Simulation summary

According to revTPSS, Mg2PdZn (space group P4/mmm, no. 123) (-0.5% [001] uniaxial strain) has a density of states within about 0.2 eV of the Fermi level of 0.296 states/eV per atom. At the r2SCAN+D3(BJ) level, CdI2-type titanium(IV) telluride ((0001) biaxial strain, ε = -0.8%) shows a density of states within about 0.2 eV of the Fermi level of 0.421 states/eV per atom, a mean Fermi velocity of 4.171 10⁵ m/s, an energy relative to the unstrained cell of 1.100 meV/atom and a mean in-plane stress, positive in tension of -0.733 GPa.